Simulation summary

With DFT-PBEsol, we obtain for diffusion of the O interstitial or interstitialcy along the Σ3 (112)[1-10] symmetric tilt grain boundary in rock-salt TiN (remark: not checked against measurements) a migration energy along [1-10] of 2.10 eV, a migration energy along [11-1] of 4.44 eV, an excess migration barrier over bulk for the easiest direction of 1.26 eV and a migration barrier in the easiest direction minus the bulk's, plus the segregation energy of -4.16 eV.

With DFT-r2SCAN, we obtain for He trapped at a vacancy of Ti in titanium nitride Ti2N (P4_2/mnm, No. 136) (He coordinated by 3 N) a Bader charge on He of -0.09 e and a QTAIM atomic basin volume of He of 5.9 Å³.

With B3LYP-D4/C-PCM with no outer waters, we obtain for [Y(C6H4O2)2(H2O)4]⁻(aq) (square antiprismatic, singlet, ligand bound by 4 phenolic O; ligand, in any protonation state: catecholate) a maximum harmonic frequency ω_max of 3839 cm⁻¹.

Calculations on Si on Ga's site next to a vacancy of Ga in zinc-blende GaAs (F-43m) (charge 0, spin 1, about C1 symmetry, nucleus: As with 4 Ga at 2.45 to 2.48 Å, 4.02 Å from the atom with the most spin) with DFT-HSE06 (remark: the ground state is unsure; the isotropic part lacks core polarization; in a test radical the isotropic part was over 25% off the all-electron value) yield an isotropic part of the ⁷⁵As hyperfine interaction of 15.1 MHz and a ⁷⁵As anisotropic hyperfine constant b (A∥ = a + 2b) of 8.92 MHz.